amorphous In-Ga-Zn-O (In:Ga:Zn = 1:4:1), O atom (neighbours Ga at 1.80 Å (which has 4 O), Ga at 1.81 Å (4 O)), defect-free quenched model 4 in its rearranged, lower-energy state, convolved with a 1 eV broadening function, energy axis calibrated on the observed ZnO peak | r2SCAN with a full core hole (remark: not checked against measurements; a learned potential made the glass) | maximum cross-section σ_max of the 1st of 2 O K-edge absorption peaks: 1.13 Mb | O K-edge XANES peak height (absolute cross section, 2nd of 2 peaks): 0.74 Mb